Computed values

| crystal | space group | system | theory | remark | result |
|---|---|---|---|---|---|
| 4H-SiC | P63mc | Ga on Si's site next to a vacancy of C, in its lowest form at each charge | DFT-r2SCAN | not checked against measurements | transition level above valence band (+1/0) 1.66 eV; pressure coefficient of the transition level's height above the valence band (+1/0) -1 meV/GPa; pressure coefficient of the transition level's depth below the conduction band (+1/0) 3 meV/GPa |
| ordered Ga0.25Al0.75P | P-43m | Sn substitutional on Ga, an ordered alloy | HSE06 + a hydrogenic model with r2SCAN's band mass | not converged with the cell's size; this method missed its lab check | transition level above valence band (+1/0) 2.16 eV; transition level below conduction band (+1/0) 0.15 eV |
| Al7BN8 | Cm | Gd on Al's site, an ordered alloy, on the 4b site with 4 N neighbours at a mean 1.90 Å | G₀W₀@r2SCAN + r2SCAN relaxation energies | a charge may not be stable; the carriers may be the host's own; the host's gap may be too narrow; not converged with the cell's size; not checked against measurements; 4f levels left out | transition level above valence band (-1/-2) 5.06 eV |
| an extra La atom in amorphous MgSiO3 | - | mean over cells' lowest sites | DFT-r2SCAN | not checked against measurements; a learned potential made the glass; a charge between them is left out, as it didn't stay on the guest | transition level above valence band (+3/+1) 3.42 eV |
| monoclinic Ga2O3 | - | defect pair of a Hf substitutional on Ga and a vacancy on the Ga sublattice, on the Ga site with 4 O neighbours at a mean 1.84 Å and the Ga site with 4 O neighbours at a mean 1.84 Å, net spin 1 μB at charge +1 and 2 μB at charge 0, in a metastable form at charge +1 | HISS | it has rearranged away from the named sites; one charge is never the lowest (negative U); may be a broken-symmetry spin state; its two charges lie on unlike sites; this method missed its lab check | transition level above valence band (+1/0) 0.83 eV; transition level below conduction band (+1/0) 4.56 eV |
| ordered Hf0.5Zr0.5O2 | P-1 | C interstitial, an ordered alloy | r2SCAN with HSE06 band edges | a lower state may be missing; the host's gap may be too narrow | transition level above valence band (0/-2) 3.60 eV; transition level below conduction band (0/-2) 1.78 eV |
| bixbyite In2O3 | Ia-3 | defect pair of a C substitutional on O and a Ti substitutional on In, in its lowest form at each charge | DFT-HSE06 | not checked against measurements | transition level above valence band (+2/+1) 2.39 eV; pressure coefficient of the transition level's height above the valence band (+2/+1) -20 meV/GPa; pressure coefficient of the transition level's depth below the conduction band (+2/+1) 57 meV/GPa |
| silicon atom replacing tin in a free-standing SnO monolayer | - | - | dielectric-dependent range-separated hybrid r2SCAN | the defect holds the carrier little better than the perfect sheet does; the same atoms are lower as another defect; an unsure charge correction; such values missed their lab check | transition level above valence band (-1/-2) 4.66 eV; transition level below conduction band (-1/-2) 0.96 eV; transition level relative to the vacuum level (-1/-2) -2.39 eV |
| cuprite Cu2O | - | N substitutional on O, net spin 1 μB at charge 0 and 0 μB at charge -1 | DD-r2SCAN | - | transition level above valence band (0/-1) 0.74 eV; transition level below conduction band (0/-1) 1.41 eV |
| orthorhombic perovskite PbZrO3 | Pbam | Nb substitutional on Pb, on the 4h site with 8 O neighbours at a mean 2.73 Å | r2SCAN with HSE06 band edges | less sure for a partly filled d or f shell; an unsure finite-size correction; the host's gap is unsure | transition level above valence band (+1/-5) 3.53 eV; transition level below conduction band (+1/-5) 0.33 eV |
| Zr adatom on free-standing monolayer h-BN | - | - | DFT-HSE06 | such values missed their lab check | transition level above valence band (+2/+1) -1.08 eV; transition level relative to the vacuum level (+2/+1) -7.65 eV; transition level above valence band (+1/0) 2.53 eV; transition level relative to the vacuum level (+1/0) -4.04 eV |
| stibnite Sb2S3 | - | Li substitutional on Sb, on the 4c site with 6 S neighbours at a mean 2.84 Å | DFT-HSE06 | a lower state may be missing | transition level above valence band (0/-2) 0.56 eV; transition level below conduction band (0/-2) 1.27 eV |
| rutile TiO2 | P42/mnm | Al on Ti's site, net spin 1 μB at charge 0 and 0 μB at charge -1 | DFT-HSE06 | depends on the cell's size; the host itself traps this carrier about as well | transition level above valence band (0/-1) 0.35 eV; transition level below conduction band (0/-1) 3.07 eV |
| rutile SnO2 | - | Tc substitutional on Sn, in its lowest form at each charge | DFT-r2SCAN | not checked against measurements | transition level above valence band (+2/+1) 0.32 eV; pressure coefficient of the transition level's height above the valence band (+2/+1) 3 meV/GPa; pressure coefficient of the transition level's depth below the conduction band (+2/+1) 50 meV/GPa |
| MgZnSe2 | P-4m2 | Nb on Mg's site, an ordered alloy | DD-RSH-CAM | less sure for a partly filled d or f shell | transition level above valence band (+3/+2) 0.35 eV; transition level below conduction band (+3/+2) 3.40 eV; transition level above valence band (+2/+1) 1.00 eV; transition level below conduction band (+2/+1) 2.75 eV; transition level above valence band (+1/0) 2.94 eV; transition level below conduction band (+1/0) 0.82 eV |
| palladium adatom on a single layer of GaS in vacuum, with no substrate | - | - | r2SCAN+rVV10+SOC | such values missed their lab check | transition level above valence band (+1/0) 0.26 eV; transition level below conduction band (+1/0) 2.54 eV; transition level relative to the vacuum level (+1/0) -6.23 eV |